First-principles data

When HfPtGa$_{2}$ (Cmcm) is calculated with DFT-r2SCAN (remark: metallic, and in good metals electrons carry most of the heat), the bulk over shear modulus is 2.56, the longitudinal sound speed is 4.37 km/s, the transverse sound speed is 2.21 km/s, the mean sound speed is 2.48 km/s, the Debye temperature is 290 K and the minimum lattice thermal conductivity is 0.75 W/(m K).

We ran DFT-r2SCAN on Ca$_{4}$YAu$_{5}$ (P4/mmm) (remark: metallic, and in good metals electrons carry most of the heat) and found that its bulk over shear modulus is 2.63, its longitudinal sound speed is 3.22 km/s, its transverse sound speed is 1.62 km/s, its mean sound speed is 1.82 km/s, its Debye temperature is 189 K and its minimum lattice thermal conductivity is 0.44 W/(m K).

We ran r2SCAN+U on Ca$_{3}$ZnCoO$_{6}$ (C2/c) and found that its bulk over shear modulus is 1.99, its longitudinal sound speed is 7.15 km/s, its transverse sound speed is 3.93 km/s, its mean sound speed is 4.38 km/s, its Debye temperature is 580 K and its minimum lattice thermal conductivity is 1.7 W/(m K).

When KGd$_{2}$CuMo$_{4}$O$_{16}$ (C2/c) is calculated with DFT-r2SCAN, the bulk over shear modulus is 1.97, the longitudinal sound speed is 4.26 km/s, the transverse sound speed is 2.34 km/s, the mean sound speed is 2.61 km/s, the Debye temperature is 326 K and the minimum lattice thermal conductivity is 0.88 W/(m K).

When Ce2Ta2O7Cl2 (C2/m) is calculated with r2SCAN+U, the bulk over shear modulus is 2.23, the longitudinal sound speed is 5.53 km/s, the transverse sound speed is 2.93 km/s, the mean sound speed is 3.27 km/s, the Debye temperature is 396 K and the minimum lattice thermal conductivity is 1.0 W/(m K).

We ran DFT-r2SCAN on Y$_{3}$Rh$_{2}$IrZn$_{3}$ (P$\bar{6}$2m) (remark: metallic, and in good metals electrons carry most of the heat) and found that its bulk over shear modulus is 2.94, its longitudinal sound speed is 4.38 km/s, its transverse sound speed is 2.12 km/s, its mean sound speed is 2.38 km/s, its Debye temperature is 267 K and its minimum lattice thermal conductivity is 0.68 W/(m K).

When Ti$_{3}$Ni$_{3}$GeSi$_{2}$ (P$\bar{6}$2m) is calculated with DFT-r2SCAN (remark: metallic, and in good metals electrons carry most of the heat), the bulk over shear modulus is 1.90, the longitudinal sound speed is 6.98 km/s, the transverse sound speed is 3.88 km/s, the mean sound speed is 4.32 km/s, the Debye temperature is 544 K and the minimum lattice thermal conductivity is 1.5 W/(m K).

When ZrCuZn$_{2}$ (Cmcm) is calculated with DFT-r2SCAN (remark: metallic, and in good metals electrons carry most of the heat), the bulk over shear modulus is 2.17, the longitudinal sound speed is 5.14 km/s, the transverse sound speed is 2.74 km/s, the mean sound speed is 3.07 km/s, the Debye temperature is 367 K and the minimum lattice thermal conductivity is 0.96 W/(m K).

We ran r2SCAN+rVV10 on CuAu2GeTe4 (I-4) (remark: metallic, and in good metals electrons carry most of the heat) and found that its bulk over shear modulus is 3.74, its longitudinal sound speed is 3.31 km/s, its transverse sound speed is 1.47 km/s, its mean sound speed is 1.66 km/s, its Debye temperature is 162 K and its minimum lattice thermal conductivity is 0.37 W/(m K).

When Pr$_{2}$Co$_{2}$SiC (Immm) is calculated with DFT-r2SCAN (remark: metallic, and in good metals electrons carry most of the heat), the bulk over shear modulus is 2.71, the longitudinal sound speed is 4.79 km/s, the transverse sound speed is 2.38 km/s, the mean sound speed is 2.67 km/s, the Debye temperature is 303 K and the minimum lattice thermal conductivity is 0.77 W/(m K).

We ran DFT-r2SCAN on Y3Pd4Zn4 (Immm) (remark: metallic, and in good metals electrons carry most of the heat) and found that its bulk over shear modulus is 4.90, its longitudinal sound speed is 4.12 km/s, its transverse sound speed is 1.65 km/s, its mean sound speed is 1.87 km/s, its Debye temperature is 209 K and its minimum lattice thermal conductivity is 0.58 W/(m K).

When MoFe$_{6}$Al$_{5}$ (Immm) is calculated with DFT-r2SCAN (remark: metallic, and in good metals electrons carry most of the heat), the bulk over shear modulus is 1.70, the longitudinal sound speed is 5.94 km/s, the transverse sound speed is 3.41 km/s, the mean sound speed is 3.79 km/s, the Debye temperature is 484 K and the minimum lattice thermal conductivity is 1.3 W/(m K).

When Sc$_{2}$FeRuRh$_{4}$B$_{2}$ (P4/mbm) is calculated with DFT-r2SCAN (remark: metallic, and in good metals electrons carry most of the heat), the bulk over shear modulus is 1.92, the longitudinal sound speed is 6.52 km/s, the transverse sound speed is 3.62 km/s, the mean sound speed is 4.03 km/s, the Debye temperature is 509 K and the minimum lattice thermal conductivity is 1.4 W/(m K).

We ran DFT-r2SCAN on LaMg$_{2}$NbN$_{4}$ (Pmn2$_{1}$) and found that its bulk over shear modulus is 2.68, its longitudinal sound speed is 6.06 km/s, its transverse sound speed is 3.02 km/s, its mean sound speed is 3.39 km/s, its Debye temperature is 409 K and its minimum lattice thermal conductivity is 1.1 W/(m K).

When Mg$_{2}$PtAu (P4/mmm) is calculated with DFT-r2SCAN (remark: metallic, and in good metals electrons carry most of the heat), the bulk over shear modulus is 3.55, the longitudinal sound speed is 3.69 km/s, the transverse sound speed is 1.67 km/s, the mean sound speed is 1.88 km/s, the Debye temperature is 220 K and the minimum lattice thermal conductivity is 0.60 W/(m K).

We ran DFT-r2SCAN on Cu$_{2}$RhTeO$_{6}$ (P$\bar{1}$) and found that its bulk over shear modulus is 2.74, its longitudinal sound speed is 5.20 km/s, its transverse sound speed is 2.58 km/s, its mean sound speed is 2.89 km/s, its Debye temperature is 373 K and its minimum lattice thermal conductivity is 1.1 W/(m K).